Simulation summary

Formula; System; Theory; Remark; Lower end of the band's harmonic frequency range [1/cm]; ω_harm (highest mode of the band) [1/cm]
hydroxylated α-cristobalite SiO2(101) (single silanols, 4.9 OH/nm²); "band of the bend of OH bonded to Si (mixed with the Si-O stretch of OH bonded to Si; motion of the slab's own bonds; the higher in wavenumber of 2 such; 4 modes per cell), 1.6 nm² per periodic cell"; r2SCAN+rVV10; such values missed their lab check in r2SCAN+rVV10; 981; 986